Compound  Case  Functional  r(Sb–O_carboxyl) [angstrom]  min. bond length (Sb-OH) [angstrom]  Maximum Sb–OH bond distance [angstrom]  Sb–OH₂ distance [angstrom]
Sb(C$_{3}$H$_{2}$O$_{4}$)(OH)$_{2}$(H$_{2}$O)⁻ (aq)  seesaw, singlet, ligand bound by 1 carboxyl O; ligand, in any protonation state: malonate  B3LYP-D4/C-PCM with no outer waters  2.120  2.003  2.037  2.670